{"compound": "monoclinic Al3 Ga1 N6 Sc2", "space_group": "Cm", "method": "DFT-PBEsol", "hole mass (harmonic mean over directions) [m_e]": 4.143, "shear modulus (Hill average) [GPa]": 70.18, "Young's modulus (Hill average) [GPa]": 185.6, "highest zone-centre vibration of the computed cell [cm⁻¹]": 695.0, "energy of mixing from GaAlN2 and ScAlN2 in the R3m structure [meV/atom]": 15.23, "Poisson's ratio (Hill average)": 0.322}
{"compound": "rhombohedral S2 Te3 Zn5", "space_group": "R3m", "method": "DFT (LDA)", "remark": "doubtful: the gap is so narrow that the bands may be inverted", "hole mass (harmonic mean over directions) [m_e]": 0.169}
{"compound": "monoclinic Cd3 Hg2 Mg1 Te8 Zn2", "space_group": "C2", "method": "GLLB-SC", "hole mass (harmonic mean over directions) [m_e]": 0.175}
{"compound": "monoclinic O8 Si1 Sn3", "space_group": "P2", "method": "DFT-PBEsol", "remark": "doubtful", "hole mass (harmonic mean over directions) [m_e]": 2.228}
{"compound": "KNa3Te2", "space_group": "P-4m2", "method": "DFT (LDA)", "remark": "doubtful", "hole mass (harmonic mean over directions) [m_e]": 0.832}
{"compound": "hafnon (HfSiO4)", "method": "DFT-r2SCAN", "hole mass (harmonic mean over directions) [m_e]": 2.381, "highest zone-centre vibration of the computed cell [cm⁻¹]": 1026}
{"compound": "trigonal Mg6 S5 Se1", "space_group": "P31m", "method": "DFT-PBEsol", "hole mass (harmonic mean over directions) [m_e]": 0.639, "shear modulus (Hill average) [GPa]": 17.22, "Young's modulus (Hill average) [GPa]": 46.89, "highest zone-centre vibration of the computed cell [cm⁻¹]": 346.8, "energy of mixing from MgSe and MgS in the P63mc structure [meV/atom]": 2.110, "Poisson's ratio (Hill average)": 0.361}
{"compound": "Zn3Cd2S4Se", "space_group": "Cm", "method": "DFT-PBEsol", "hole mass (harmonic mean over directions) [m_e]": 0.305, "energy of mixing from Cd5S4Se and Zn5S4Se in the Imm2 structure [meV/atom]": 9.618}